First-principles data

At the GGA-PBEsol level, the magnesium silver chloride MgAgCl<sub>3</sub> (R-3, no. 148) (+4.5% biaxial strain in the (0001) plane, other dimensions held) shows an ε<sub>s</sub> of 8.0. At the GGA-PBEsol level, the La-Au-Cu compound La<sub>3</sub>AuCu<sub>2</sub> (P4/mmm, no. 123) (on the lattice of La3AuZn2) (remark: doubtful) shows a DOS within ~0.2 eV of E<sub>F</sub> of 0.960 states/eV per atom. At the GGA-PBEsol level, RbPbSbBr5Cl (P1) shows a mean atomic volume of 39.0 A^3/atom. According to PET-OMAD-S (machine-learned potential), the cesium potassium lithium telluride CsKLi<sub>2</sub>Te<sub>2</sub> (P-3m1, no. 164) has a lowest zone-center optical phonon frequency (negative if imaginary) of 45.57 cm^-1.